Q: What does r²SCAN give for Sc5Ge3C (P63/mcm, hexagonal)?
A: The Sc–C nearest-neighbor distance is 2.29 Å and the Sc–Ge nearest-neighbor distance is 2.83 Å.

Task: estimate the r²SCAN result for AgScS2 (R-3m, rhombohedral).
Answer: Ag–S nearest-neighbor distance 2.35 Å and Sc–S nearest-neighbor distance 2.58 Å

Task: estimate the r²SCAN result for h-MgO (P63/mmc, hexagonal).
Answer: Mg–O nearest-neighbor distance 2.01 Å

Q: What does r²SCAN give for Ta4Ni2N (Fd-3m, cubic)?
A: The Ta–N nearest-neighbor distance is 2.15 Å and the Ta–Ni nearest-neighbor distance is 2.48 Å.

Q: What does r²SCAN give for cubic Ba2YTaO6?
A: The Ta–O nearest-neighbor distance is 1.99 Å, the Y–O nearest-neighbor distance is 2.24 Å and the Ba–O nearest-neighbor distance is 2.99 Å.

Task: estimate the r²SCAN result for Ru2AuAl3 (Cmmm, orthorhombic).
Answer: Ru–Al nearest-neighbor distance 2.57 Å and Au–Al nearest-neighbor distance 2.62 Å

Task: estimate the r2SCAN+rVV10 result for Ca7Sb3N2 (I4/mmm, tetragonal).
Answer: Ca–N nearest-neighbor distance 2.39 Å and Ca–Sb nearest-neighbor distance 3.20 Å

Q: What does r2SCAN+rVV10 give for C16H26Cu2N4O12 (P-1, triclinic)?
A: The H–O nearest-neighbor distance is 0.97 Å, the H–C nearest-neighbor distance is 1.08 Å, the C–O nearest-neighbor distance is 1.26 Å, the N–C nearest-neighbor distance is 1.32 Å, the C–C nearest-neighbor distance is 1.38 Å and the Cu–O nearest-neighbor distance is 1.97 Å.